an As vacancy near the interface of pseudomorphic In0.5Ga0.5P on GaAs(001), 2.1 Å into the GaAs from interface 1, at a site bonded to 4 Ga by DFT (r2SCAN) (remark: one site in one model; a metastable level in HSE06; the same calculation in HSE06 missed its lab check) → transition level above valence band of GaAs (+1/0) 0.50 eV, transition level above valence band of GaAs (0/-1) 0.49 eV
free-standing (100) slab of polar orthorhombic (Pca21) ZrO2 with 6 cation layers, c as polar axis, both surfaces N-substituted, each with 1 × 2 N replacing 1 × 3 O per 26 Å² by r2SCAN+rVV10 (remark: not checked against measurements; the k-mesh can miss a band edge) → ionisation energy (mean of both faces) 6.86 eV, electron affinity (mean of both faces) 3.70 eV
cubic BeSe (space group F-43m, no. 216), under [110] uniaxial tensile stress by DFT (r2SCAN) → transverse strain (perpendicular to the load and to [001], at 30% tensile strain) -0.3 %
the aqueous conversion of [TeO2(C6H4O2)(OH)2]²⁻ (octahedral, singlet, ligand bound by 2 phenolic O) to [TeO2(C6H5O2)(OH)3]²⁻ (octahedral, singlet, ligand bound by 1 phenolic O, protonated at phenolic O), balanced by liquid water; ligand, in any protonation state: catecholate by LC-ωPBE-D3(BJ)/SMD//B3LYP-D4 with no outer waters (remark: not checked against measurements) → standard Gibbs energy change at 25 °C 31.5 kJ/mol
CH3CHCH2 adsorbed on Al/Rh-terminated RhAl(110) precovered with 5.9 Al(CH3) per nm², 1.01 nm² cell by RPBE//rev-vdW-DF2 (remark: the same calculation in rev-vdW-DF2 missed its lab check on clean surfaces) → adsorption energy (negative if bound) 0.09 eV
amorphous Ta2O5 network, one Ne atom, at one cell's bottleneck, in a ring of 5 Ta and 5 O atoms, centred 1.72 Å from the nearest atom of the undisturbed glass, closest contact Ne to O 2.23 Å by r2SCAN+rVV10 (remark: not checked against measurements; a learned potential made the glass; the top is approximate, as no saddle converged) → barrier to permeation (highest point of the easiest path through the glass, relative to the free gas) 1.33 eV, barrier to diffusion (highest point of the easiest path through the glass, relative to the lowest site) 1.46 eV, zero-point correction to the barrier to permeation 0.04 eV
amorphous In-Ga oxide (In:Ga = 3:1), O atom (bonded to 4 In; 3.73 Å from the defect) at interstitial H (charge -1; as a hydroxyl; nearest metals Ga at 2.3 Å, In at 2.7 Å, In at 2.8 Å, In at 2.9 Å and In at 3.1 Å) by LAK on r2SCAN geometries (remark: such values missed their lab check; a learned potential made the glass; metals trap two of the electrons, and in HSE06 such forms are almost never as stable as charge +1; includes a lasting rearrangement of the glass) → quadrupole coupling C_Q of ¹⁷O 1.35 MHz
La/Nb co-substituted Pca2₁ HfO2 (La on 6.25% of cation sites, Nb on 6.25% of cation sites), (001)-oriented film at +2% epitaxial strain, biaxial, one Hf28La2Nb2O64 special quasirandom structure, uniform switching in which polar layers become spacers and vice versa by r2SCAN+rVV10 (remark: not checked against measurements; the path passes a structure below both polar states) → switching barrier 11.0 meV per formula unit
an O vacancy with added N near the interface of amorphous Al2O3 on amorphous InGaZn4O7, 1.0 Å into the amorphous InGaZn4O7 from interface 1 by DFT (r2SCAN) (remark: one site in one model; a metastable level in HSE06; the glass itself may hold the carrier; a nearby site is lower; a lower state of another sort isn't counted; includes a wider rearrangement of the stack; an unsure charge correction; the same calculation in HSE06 missed its lab check) → transition level above valence band of amorphous InGaZn4O7 (+5/+4) 0.45 eV
In-Ga-Zn oxide (amorphous, 3:2:1 metal atomic ratio), O atom (bonded to 2 In and 2 Ga; 2.71 Å from the defect) at interstitial H (charge +1; as a hydroxyl; nearest metals In at 2.4 Å, In at 2.6 Å, Ga at 3.0 Å, In at 3.1 Å and In at 3.3 Å) by LAK on r2SCAN geometries (remark: such values missed their lab check; a learned potential made the glass) → quadrupole coupling C_Q of ¹⁷O 3.56 MHz
CH3C(O)CHCCH2 adsorbed on the Al/Cu-terminated (001) surface of η2-CuAl, indexed with b < c < a by r2SCAN+rVV10//rev-vdW-DF2 (remark: the same calculation in rev-vdW-DF2 missed its lab check on binding energies) → harmonic free energy of adsorption at 10 Pa (200 °C) -1.94 eV, harmonic free energy of adsorption at 10 Pa (300 °C) -1.63 eV, harmonic free energy of adsorption at 10 Pa (400 °C) -1.33 eV
Ru diffusion along the coincidence interface of Rh(111) with Si-terminated 3C-SiC(111), matched at 4:3 surface cells, rotated by 30°, SiC strained by 0.7% and 0.7% by DFT-PBEsol (remark: the same calculation in r2SCAN missed its lab check; an idealized interface; not relaxed in its magnetic state) → activation energy in the easiest direction minus the bulk's -0.66 eV, activation energy in the easiest direction minus the bulk's, plus the segregation energy -0.65 eV
amorphous GaZnO_x (Ga/Zn = 1/1), Zn atom (bonded to 3 O; to 4 O without the defect; 2.19 Å from the defect) at an O vacancy (charge +2; the missing O was bonded to 1 Ga and 3 Zn; nearest metals Ga at 2.1 Å, Zn at 2.2 Å, Zn at 2.3 Å, Zn at 2.4 Å and Zn at 3.7 Å) by DFT (r2SCAN) (remark: not checked against measurements; a learned potential made the glass; without the cell's charged background, about 0.2 eV higher per unit of positive charge; with the core hole its sign may differ) → initial-state Zn 1s binding-energy shift (relative to its element's mean in the defect-free film) 1.24 eV, initial-state Zn 1s binding-energy shift (relative to the same atom without the defect) 1.26 eV
wurtzite AlN (space group P63mc), Hf on Al's site next to interstitial N, charge +1, spin 1/2, about C1 symmetry, nucleus: Al with 4 N at 1.85 to 1.87 Å, 2.75 Å from the atom with the most spin by hybrid DFT (HSE06) → quadrupole coupling eQVzz/h of ²⁷Al 8.30 MHz, field-gradient asymmetry η 0.51, net spin on the atom (in its Voronoi cell) 0.026 electrons, net s spin on the atom (in its PAW sphere) 0.007 electrons, net p spin on the atom (in its PAW sphere) 0.015 electrons, net d spin on the atom (in its PAW sphere) 0.007 electrons
an O vacancy near the interface of amorphous Al2O3 on β-Ga2O3(-201), 3.4 Å into the amorphous Al2O3 from interface 1, at a site bonded to 3 Al by hybrid DFT (HSE06) (remark: one site in one model; this method missed its lab check) → isotropic Al-27 hyperfine coupling of the atom with the most spin (charge state +1) 433.9 MHz
NiSi2 (space group Fm-3m), C trapped at a vacancy of Ni, C next to 4 Si by r2SCAN+rVV10 on rescaled r2SCAN geometries (remark: not checked against measurements) → binding energy of interstitial C to the vacancy (positive if they attract, without zero-point energy) 1.60 eV, binding energy of interstitial C to the vacancy (positive if they attract, with zero-point energy from r2SCAN) 1.60 eV
single Pb adatom on a free-standing pristine 1T-PtS2 monolayer by r2SCAN+rVV10 (remark: not checked against measurements) → barrier to pass through the sheet from where it lands 3.63 eV
adsorbate-free Y2O3(111) (bixbyite), reaction Y* + CH3OH(g) → Y(OCH3)* + H* (on O) at a top Y atom (originally bonded to 5 O), cell area 1.94 nm² by HSE06-D3(BJ)//r2SCAN+rVV10 (remark: not checked against measurements; a state may be metastable) → reaction energy of the ligand's uptake -2.21 eV
diamond(111), with one H on each top C atom, etch step (*C)2CH2 → the surface without it + CH2(g) (CH2 leaving; once the site has reacted with 1 H2), 0.88 nm² cell by HSE06-D3(BJ)//r2SCAN+rVV10 (remark: r2SCAN+rVV10 missed its lab check on desorption) → reaction energy (to the separated products) 4.20 eV
gas-phase dissociative ionization e⁻ + SePhCl → SePh⁺ + Cl + 2 e⁻ by B2GP-PLYP-D3(BJ)//ωB97X-D3(BJ) (remark: not checked against measurements) → thermochemical threshold energy at 0 K 10.67 eV
N_O near the a-SiO2/a-InGaZnO4 interface, site with 1 In, 1 Si and 1 Zn neighbors in amorphous SiO2, 0.3 Å away from interface 1 by hybrid DFT (HSE06) (remark: one site in one model) → net spin moment (charge state 0) 1 μB, length of the N atom's shortest bond, to Si (charge state 0) 1.733 Å, intrinsic atomic orbital (IAO) charge of the N atom (charge state 0) -0.87 e, largest Hirshfeld spin of one atom, on N (charge state 0) 0.77 μB
hafnon (HfSiO4), N-on-O substitution next to a F-on-O substitution, charge -1, spin 1/2, about Cs symmetry, nucleus: Si with 4 O at 1.64 to 1.68 Å and 1 Si at 2.64 Å, 2.64 Å from the atom with the most spin by r2SCAN on HSE06 geometries (remark: this charge is never the stable one) → net spin on the atom (in its Voronoi cell) 0.135 electrons
sinoite (Si2N2O), N vacancy next to an Al-on-Si substitution, lowest-energy configuration for each charge state by DD-r2SCAN (remark: the pair may not be bound; not checked against measurements) → relaxation volume (charge -2, Fermi level at the valence band top) 10.6 Å³, relaxation volume (charge -2, Fermi level at the conduction band bottom) -9.6 Å³, slope of the formation energy with tensile biaxial strain in the (001) plane (charge -2, Fermi level at the valence band top) -312 meV/%, slope of the formation energy with tensile strain under uniaxial stress along [100] (charge -2, Fermi level at the valence band top) -129 meV/%
ZnTe (F-43m) with N on 3.12% of the Te sites (5.6×10²⁰ cm⁻³), periodic array of neutral dopants, at the undoped r2SCAN+rVV10 lattice, no spin-orbit coupling by DFT (r2SCAN) (remark: not checked against measurements) → number of free holes per dopant 1